formula; system; theory; remark; reaction energy E_rxn, non-interacting separate adsorbates [eV]
elementary step *N2H4 → *NH2NH + *H on Ir(111) in the presence of 1.9 adsorbed MeCp per nm²; surface cell area 1.61 nm²; RPBE//rev-vdW-DF2; not checked against measurements; 0.07